| Formula | Symmetry | Case | Functional | Result |
|---|---|---|---|---|
| ordered In0.25Ga0.75Se | Cm | +2.25% axial strain in the [100] direction | PBE+D3 | effective mass of electrons 0.11 m_e |
| ordered Zr1.5Ti0.5NbN3 | Pm | - | PET-OMAD-S (machine-learned potential) | G_VRH 128.3 GPa; Young's modulus E in the Hill approximation 329.7 GPa |